Simulation summary

[transition-state theory on rev-vdW-DF2//r2SCAN+rVV10] hydrogen-terminated germanium (111) with one Ge-H bond per top-layer atom, etch step (*Ge)SiI3 + I2(g) → *GeI + SiI4(g) (I2 breaking the last Si-Ge back bond), 1.25 nm² cell (remark: r2SCAN+rVV10 missed its lab check on barriers; a lower path may exist): log₁₀[r(1 Torr, 25 °C)/s⁻¹] for reaction from the gas phase (r per free site) = -13.0, log₁₀[r(1 Torr, 250 °C)/s⁻¹] for reaction from the gas phase (r per free site) = -6.6, log₁₀[r(1 Torr, 600 °C)/s⁻¹] for reaction from the gas phase (r per free site) = -3.0, log10 of the rate constant in s⁻¹ for reaction from the adsorbed state at 25 °C = -11.4, log10 of the rate constant in s⁻¹ for reaction from the adsorbed state at 250 °C = -1.2, log10 of the rate constant in s⁻¹ for reaction from the adsorbed state at 600 °C = 4.3
[transition-state theory on rev-vdW-DF2//r2SCAN+rVV10] fluorinated (-111) facet of m-ZrO2 carrying 18.0 F per square nanometre, ligand transfer F* + GaCl3 → Cl* + GaFCl2, which hands Cl to a top Zr atom (originally bonded to 5 F and 3 O), 1.33 nm² cell (remark: r2SCAN+rVV10 missed its lab check on barriers; a higher saddle may lie on the way; a lower path may exist; other bonds change too; the barrier may be largely the molecule's release from another site; the products lie above the transition state; the starting site has a lower form; the surface is metastable, as it has a lower form): log10 of the rate of passing over the activation barrier in s⁻¹ per available site, gas reactant at 1 Torr, 150 °C = -0.8, log10 of the rate of passing over the activation barrier in s⁻¹ per available site, gas reactant at 1 Torr, 250 °C = -0.5, log10 of the rate of passing over the activation barrier in s⁻¹ per available site, gas reactant at 1 Torr, 350 °C = -0.3, log10 of the rate constant (s⁻¹) from the adsorbed state at 150 °C = 3.8, log10 of the rate constant (s⁻¹) from the adsorbed state at 250 °C = 5.5, log10 of the rate constant (s⁻¹) from the adsorbed state at 350 °C = 6.6
[transition-state theory on ωB97M-V//r2SCAN+rVV10] H-covered InP(001)-2×2, reaction Ga(CH3)3(g) + H* → Ga(CH3)2* + CH4(g) (exchange with a surface group; the molecule's C atom bonds to the surface group's H atom, and the rest of the molecule stays on the surface) at a surface P atom, one H on each dimer, 1.39 nm² cell (remark: not checked against measurements): log10 of the gas-surface reaction rate in s⁻¹ per free site at a reactant gas pressure of 1 Torr and 400 °C = -2.2, log10 of the gas-surface reaction rate in s⁻¹ per free site at a reactant gas pressure of 1 Torr and 550 °C = -1.7, log10 of the gas-surface reaction rate in s⁻¹ per free site at a reactant gas pressure of 1 Torr and 700 °C = -1.3, log10 of the rate constant in s⁻¹ from the adsorbed state at 400 °C = 3.5, log10 of the rate constant in s⁻¹ from the adsorbed state at 550 °C = 5.2, log10 of the rate constant in s⁻¹ from the adsorbed state at 700 °C = 6.3
[transition-state theory on RPBE//r2SCAN+rVV10] amorphous AlF3, ligand transfer F* + HCl → Cl* + HF, which hands Cl to a top Al atom (originally bonded to 5 F), 1.39 nm² cell (remark: r2SCAN+rVV10 missed its lab check on barriers; a higher saddle may lie on the way; one site of one small amorphous model; the barrier may be largely the molecule's release from another site; the products lie above the transition state): log10 of the rate of passing over the activation barrier in s⁻¹ per available site, gas reactant at 1 Torr, 150 °C = -3.9, log10 of the rate of passing over the activation barrier in s⁻¹ per available site, gas reactant at 1 Torr, 250 °C = -2.6, log10 of the rate of passing over the activation barrier in s⁻¹ per available site, gas reactant at 1 Torr, 350 °C = -1.8, log10 of the rate constant (s⁻¹) from the adsorbed state at 150 °C = 4.5, log10 of the rate constant (s⁻¹) from the adsorbed state at 250 °C = 6.1
[transition-state theory on HSE06-D3(BJ)//r2SCAN+rVV10 with a ωB97M-V cluster correction] Si(100)-(2×1), with one H on each dimer atom, etch step (*Si)2(*SiH)SiF + HF(g) → (*Si)2SiF2 + *SiH2 (HF breaking the Si-Si dimer bond; biaxially strained by +2%), 1.23 nm² cell (remark: r2SCAN+rVV10 missed its lab check on barriers): log₁₀[r(1 Torr, 25 °C)/s⁻¹] for reaction from the gas phase (r per free site) = -16.8, log₁₀[r(1 Torr, 250 °C)/s⁻¹] for reaction from the gas phase (r per free site) = -8.2, log₁₀[r(1 Torr, 600 °C)/s⁻¹] for reaction from the gas phase (r per free site) = -3.6, log10 of the rate constant in s⁻¹ for reaction from the adsorbed state at 25 °C = -12.4, log10 of the rate constant in s⁻¹ for reaction from the adsorbed state at 250 °C = -1.7, log10 of the rate constant in s⁻¹ for reaction from the adsorbed state at 600 °C = 3.9
[transition-state theory on r2SCAN+rVV10] α-cristobalite SiO2(101) with 4.9 Q3 silanols (single Si-OH) per nm², reaction O-InMe2* + O3 → O-InMe(CH2-OOOH)* (oxidant's insertion; following O-H* + InMe3 → O-InMe2* + CH4; the grafted In is bonded to one O and one OH of the surface), 1.63 nm² cell (remark: not checked against measurements; one determinant describes ozone poorly): log10 of the gas-surface reaction rate in s⁻¹ per free site at a reactant gas pressure of 1 Torr and 100 °C = -0.3, log10 of the gas-surface reaction rate in s⁻¹ per free site at a reactant gas pressure of 1 Torr and 200 °C = 0.2, log10 of the gas-surface reaction rate in s⁻¹ per free site at a reactant gas pressure of 1 Torr and 300 °C = 0.6, log10 of the gas-surface reaction rate in s⁻¹ per free site at a reactant gas pressure of 1 Torr and 400 °C = 0.9
[transition-state theory on rev-vdW-DF2//r2SCAN+rVV10] otherwise H-covered 4H-SiC(000-1), reaction H(g) + SiH2Cl* → SiH2* + HCl(g) (abstraction by a radical) at a surface C atom, a neighbouring C bears H, 0.98 nm² cell (remark: r2SCAN+rVV10 missed its lab check on barriers): log10 of the pseudo-first-order rate constant (s⁻¹) for reaction of a free site with the gas at 1 Torr and 1100 °C = 4.5, log10 of the pseudo-first-order rate constant (s⁻¹) for reaction of a free site with the gas at 1 Torr and 1350 °C = 4.7, log10 of the pseudo-first-order rate constant (s⁻¹) for reaction of a free site with the gas at 1 Torr and 1600 °C = 4.8
[transition-state theory on HSE06-D3(BJ)//r2SCAN+rVV10] H-terminated Si(001)-(2×1) except at the reaction site, reaction GeCl4(g) → GeCl3* + Cl* (dissociative adsorption) at neighbouring atoms of two dimers in one row (bare Ge and bare Ge), 2.36 nm² cell (remark: r2SCAN+rVV10 missed its lab check on barriers; a lower path may exist): log10 of the gas-surface reaction rate in s⁻¹ per free site at a reactant gas pressure of 1 Torr and 400 °C = 3.3, log10 of the gas-surface reaction rate in s⁻¹ per free site at a reactant gas pressure of 1 Torr and 600 °C = 3.1, log10 of the gas-surface reaction rate in s⁻¹ per free site at a reactant gas pressure of 1 Torr and 800 °C = 2.9, log10 of the gas-surface reaction rate in s⁻¹ per free site at a reactant gas pressure of 1 Torr and 1000 °C = 2.9, log10 of the rate constant in s⁻¹ from the adsorbed state at 400 °C = 10.7, log10 of the rate constant in s⁻¹ from the adsorbed state at 600 °C = 11.1
[transition-state theory on HSE06-D3(BJ)//r2SCAN+rVV10] clean GaN(10-10), reaction SiH4(g) → SiH3* + H* (dissociative adsorption; SiH3 goes to the N atom and H to the Ga atom) at two bonded surface atoms (bare Ga and bare N), 1.32 nm² cell (remark: r2SCAN+rVV10 missed its lab check on barriers): log10 of the gas-surface reaction rate in s⁻¹ per free site at a reactant gas pressure of 1 Torr and 700 °C = 4.4, log10 of the gas-surface reaction rate in s⁻¹ per free site at a reactant gas pressure of 1 Torr and 900 °C = 4.1, log10 of the gas-surface reaction rate in s⁻¹ per free site at a reactant gas pressure of 1 Torr and 1100 °C = 4.0, log10 of the rate constant in s⁻¹ from the adsorbed state at 700 °C = 11.0, log10 of the rate constant in s⁻¹ from the adsorbed state at 900 °C = 11.2, log10 of the rate constant in s⁻¹ from the adsorbed state at 1100 °C = 11.2
[transition-state theory on ωB97M-V//r2SCAN+rVV10] hydroxylated m-HfO2(-111) (2.3 terminal OH nm⁻², 2.3 bridging OH nm⁻²), reaction O-Hf(C5H5)(NMe2)2* + H2O → O-Hf(C5H5)(NMe2)(OH)* + HNMe2 (co-reactant's ligand exchange; following O-H* + HfCp(NMe2)3 → O-Hf(C5H5)(NMe2)2* + HNMe2; the grafted Hf is bonded to two O of the surface), 1.31 nm² cell (remark: r2SCAN+rVV10 missed its lab check on barriers; a higher saddle may lie on the way; the barrier may be largely the molecule's release from another site): log10 of the gas-surface reaction rate in s⁻¹ per free site at a reactant gas pressure of 1 Torr and 300 °C = -6.7, log10 of the gas-surface reaction rate in s⁻¹ per free site at a reactant gas pressure of 1 Torr and 400 °C = -5.5, log10 of the rate constant in s⁻¹ from the adsorbed state at 100 °C = -16.8, log10 of the rate constant in s⁻¹ from the adsorbed state at 200 °C = -10.6, log10 of the rate constant in s⁻¹ from the adsorbed state at 300 °C = -6.5, log10 of the rate constant in s⁻¹ from the adsorbed state at 400 °C = -3.7
[transition-state theory on HSE06-D3(BJ)//r2SCAN+rVV10] β-phase Si3N4(0001) with surface group densities of 6.0 nm⁻² (NH2) and 6.0 nm⁻² (NH), reaction N-H* + SiH2I2 → N-SiH2I* + HI (first ligand exchange), 1.50 nm² cell (remark: r2SCAN+rVV10 missed its lab check on barriers; the products lie above the transition state): log10 of the gas-surface reaction rate in s⁻¹ per free site at a reactant gas pressure of 1 Torr and 300 °C = 4.2, log10 of the gas-surface reaction rate in s⁻¹ per free site at a reactant gas pressure of 1 Torr and 400 °C = 3.5, log10 of the rate constant in s⁻¹ from the adsorbed state at 100 °C = 9.1, log10 of the rate constant in s⁻¹ from the adsorbed state at 200 °C = 9.8, log10 of the rate constant in s⁻¹ from the adsorbed state at 300 °C = 10.2, log10 of the rate constant in s⁻¹ from the adsorbed state at 400 °C = 10.5
[transition-state theory on rev-vdW-DF2//r2SCAN+rVV10] TiN(111), with a full layer of NH in the places of the next N, etch step *Ti + *NH2 + HF(g) → *Ti-F + NH3(g) (HF turning NH2 into NH3; once the site has reacted with 1 HF), 0.93 nm² cell (remark: not checked against measurements; the products lie above the transition state): log10 of the rate of passing over the activation barrier in s⁻¹ per available site, gas reactant at 1 Torr, 25 °C = 4.2, log10 of the rate of passing over the activation barrier in s⁻¹ per available site, gas reactant at 1 Torr, 250 °C = 3.4, log10 of the rate of passing over the activation barrier in s⁻¹ per available site, gas reactant at 1 Torr, 600 °C = 3.0, log10 of the rate constant (s⁻¹) from the adsorbed state at 25 °C = 6.7, log10 of the rate constant (s⁻¹) from the adsorbed state at 250 °C = 8.9, log10 of the rate constant (s⁻¹) from the adsorbed state at 600 °C = 10.0
[transition-state theory on ωB97M-V//r2SCAN+rVV10] amorphous Al2O3 (7.2 F nm⁻²), ligand transfer F* + SiCl3(CH3) → Cl* + SiFCl2(CH3), which hands Cl to a top Al atom (originally bonded to 2 O and 2 F), 1.11 nm² cell (remark: r2SCAN+rVV10 missed its lab check on barriers; one patch of a glass that a learned potential made; the barrier may be largely the molecule's release from another site; the surface is metastable, as it has a lower form): log10 of the rate of passing over the activation barrier in s⁻¹ per available site, gas reactant at 1 Torr, 150 °C = -0.6, log10 of the rate of passing over the activation barrier in s⁻¹ per available site, gas reactant at 1 Torr, 250 °C = -0.4, log10 of the rate of passing over the activation barrier in s⁻¹ per available site, gas reactant at 1 Torr, 350 °C = -0.3, log10 of the rate constant (s⁻¹) from the adsorbed state at 150 °C = 3.1, log10 of the rate constant (s⁻¹) from the adsorbed state at 250 °C = 4.7, log10 of the rate constant (s⁻¹) from the adsorbed state at 350 °C = 5.8
[transition-state theory on r2SCAN+rVV10] fluorinated β-Ga2O3(010), with 11.6 F per nm², ligand transfer F* + SiHCl(CH3)2 → Cl* + SiHF(CH3)2, which hands Cl to a top Ga atom (originally bonded to 3 F and 2 O), 1.37 nm² cell (remark: this method missed its lab check on barriers; the surface is metastable, as it has a lower form): log10 of the rate of passing over the activation barrier in s⁻¹ per available site, gas reactant at 1 Torr, 250 °C = 3.9, log10 of the rate of passing over the activation barrier in s⁻¹ per available site, gas reactant at 1 Torr, 350 °C = 3.2, log10 of the rate constant (s⁻¹) from the adsorbed state at 150 °C = 5.1, log10 of the rate constant (s⁻¹) from the adsorbed state at 250 °C = 6.3, log10 of the rate constant (s⁻¹) from the adsorbed state at 350 °C = 7.2
[transition-state theory on r2SCAN+rVV10] AlN(10-10) surface with one terminal Al-F bond per top-layer Al and one terminal N-H bond per top-layer N, etch step *NH + HF(g) → F (on 1 Al) + *NH-H (HF splitting its H-F bond), 0.93 nm² cell (remark: not checked against measurements): log₁₀[r(1 Torr, 25 °C)/s⁻¹] for reaction from the gas phase (r per free site) = -16.3, log₁₀[r(1 Torr, 250 °C)/s⁻¹] for reaction from the gas phase (r per free site) = -8.4, log₁₀[r(1 Torr, 600 °C)/s⁻¹] for reaction from the gas phase (r per free site) = -4.1, log10 of the rate constant in s⁻¹ for reaction from the adsorbed state at 25 °C = -15.5, log10 of the rate constant in s⁻¹ for reaction from the adsorbed state at 250 °C = -3.9, log10 of the rate constant in s⁻¹ for reaction from the adsorbed state at 600 °C = 2.3
[transition-state theory on rev-vdW-DF2//r2SCAN+rVV10] diamond(111), with one H on each top C atom, etch step (*C)3CH + H2O(g) → (*C)3C(OH) + H2(g) (H2O replacing H), 0.88 nm² cell (remark: r2SCAN+rVV10 missed its lab check on barriers): log10 of the rate of passing over the activation barrier in s⁻¹ per available site, gas reactant at 1 Torr, 25 °C = -56.0, log10 of the rate of passing over the activation barrier in s⁻¹ per available site, gas reactant at 1 Torr, 250 °C = -29.9, log10 of the rate of passing over the activation barrier in s⁻¹ per available site, gas reactant at 1 Torr, 600 °C = -15.7, log10 of the rate constant (s⁻¹) from the adsorbed state at 25 °C = -49.2